Calculated properties

DD-RSH-CAM with spin-orbit coupling gives perovskite BiSrO3 a calculated excess of the least direct gap over the band gap by DD-RSH-CAM of 0.92 eV. DD-RSH-CAM with spin-orbit coupling gives ScBiS3 (R3c, no. 161) a calculated excess of the least direct gap over the band gap by DD-RSH-CAM of 0.03 eV. DD-RSH-CAM with spin-orbit coupling predicts that HgMg3Se4 (P-43m, no. 215) has a calculated excess of the least direct gap over the band gap by DD-RSH-CAM of 0.00 eV. DD-RSH-CAM with spin-orbit coupling gives KAsO3 (P-1, no. 2) a calculated excess of the least direct gap over the band gap by DD-RSH-CAM of 0.00 eV.